Calculated properties

formula & space group & case & method & surface energy [J/m2] \\
\hline
theta-tantalum nitride & P-6m2, #187 & (11-20) facet, 8.8 Å film & GGA-PBEsol & 3.48 \\
K5Cl3Br2 & R-3m, #166 & (11-20) facet, 9.0 Å film & PET-MAD-S 1.6+D3(BJ) (machine-learned potential) & 0.36 \\